r²SCAN gives Sr2Ca6Mg (P-6m2) an intraband plasma frequency of 1.88 eV, a root-mean-square Fermi velocity of 2.71 ×10⁵ m/s, a resistivity–mean free path product (ρλ) of 42.9 ×10⁻¹⁶ Ω m², a lowest plasma frequency ωp of 1.83 eV, a maximum Drude plasma frequency of 1.90 eV and a resistivity–mean free path product along the best axis of 37.8 ×10⁻¹⁶ Ω m².

r²SCAN predicts that Ag4Zn2Ga5 (C2/m) has an ε″ (interband, 3 eV) of 9.5 and an ε″ (interband, 5 eV) of 3.2.

r2SCAN+U gives Rb2InPuCl6 (P21/c) a Vzz(Rb) of -1.73 ×10²¹ V/m², a Rb-site field-gradient asymmetry parameter of 0.99, a magnitude of e²qQ/h at the Rb site of 5.57 MHz, a highest ν_NQR(Rb) of 3.21 MHz, a Vzz(In) of -1.23 ×10²¹ V/m² and an In-site field-gradient asymmetry parameter of 0.74.

r²SCAN predicts that Ca4Au5Zn2 (P2/m) has an absorption cross section per unit volume of a small sphere in water from 400 to 700 nm of 26 μm²/μm³ and an absorption cross section per unit volume of a small sphere in water from 700 to 1350 nm of 7.7 μm²/μm³.

HSE predicts that TlUVO6 (C2) has a computed direct band gap of 3.88 eV, a computed band-gap energy (incl. SOC) of 3.58 eV and a computed spin-orbit-corrected direct band-gap energy of 3.61 eV.

r2SCAN+U+rVV10 predicts that Rb2MnGeBr6 (Fm-3m) has an electron DOS mass mde of 0.83 m₀, an effective density of states at the conduction band edge at 300 K of 1.9e+19 per cm³, an energy difference from the first conduction band to the next with the same spin of 0.68 eV, an effective hole mass of 1.2 m₀, an effective hole mass for density of states calculations of 2.4 m₀ and a VB effective density of states at 300 K of 9.1e+19 per cm³.

r²SCAN predicts that Zn5Ga6Al (C2/m) has an intraband plasma frequency of 9.51 eV, a root-mean-square Fermi velocity of 14.2 ×10⁵ m/s, a resistivity–mean free path product (ρλ) of 8.18 ×10⁻¹⁶ Ω m², a lowest plasma frequency ωp of 7.49 eV, a maximum Drude plasma frequency of 10.41 eV and a resistivity–mean free path product along the best axis of 6.96 ×10⁻¹⁶ Ω m².

r²SCAN gives SrCu5As2 (Immm) a mean Bader basin volume V_Bader of Sr of 17.6 Å³, a mean Bader basin volume V_Bader of Cu of 14.1 Å³ and a mean Bader basin volume V_Bader of As of 20.7 Å³.

r2SCAN+U gives Y2NiRuO6 (P21/c) a VB effective density of states at 300 K of 1.4e+20 per cm³, a VB1–VB2 splitting in the spin channel of the VBM of 0.00 eV and an energy separation between the spin-up and spin-down valence-band maxima of 0.59 eV.

r²SCAN gives TiTa2Pt (P42/mmc) an absorption cross section per unit volume of a small sphere in water from 400 to 700 nm of 11 μm²/μm³ and an absorption cross section per unit volume of a small sphere in water from 700 to 1350 nm of 2.8 μm²/μm³.

r2SCAN+rVV10 predicts that Zn3AsI3 (Pm) has a cell volume per atom of 30 Å³ per atom.

r²SCAN predicts that cubic Laves phase EuAl2 has a ⟨q_Bader⟩(Eu) of 1.07 e and a ⟨q_Bader⟩(Al) of -0.53 e.

r²SCAN gives Au13Zn3 (P4mm) an average interband ε₂ between 800 and 2500 nm of 49.

r²SCAN predicts that Ni5Cu2Zn4 (P-1) has a mean Bader basin volume V_Bader of Ni of 11.7 Å³, a mean Bader basin volume V_Bader of Cu of 11.3 Å³ and a mean Bader basin volume V_Bader of Zn of 11.3 Å³.

r2SCAN+rVV10 gives NiPTe (Pbcn) a ρλ along the worst axis of 53.4 ×10⁻¹⁶ Ω m².

r²SCAN predicts that NaIrIn3 (Cmmm) has an ε′(633 nm) of 0.04 and an Im(ε) at 633 nm of 22.